Simulation summary

r²SCAN gives a La(Ti) center in Ti₅Si₃ (#193) (energetically preferred site among the inequivalent ones) a magnetic moment of La of 0 μB, a relaxation volume of 16.9 Å³, a shortest La-Si distance of 2.77 Å and a shortest La-Ti distance of 3.05 Å.
r²SCAN predicts that vacancy-mediated migration of La in Ti₂N (#136) (substituting for Ti, as a complex with a vacant Ti site) has a magnetic moment of La (in the lowest state) of 0 μB, a relaxation volume (in the lowest state) of 4.7 Å³, a shortest La-N distance (in the lowest state) of 2.53 Å and a shortest La-Ti distance (in the lowest state) of 2.72 Å.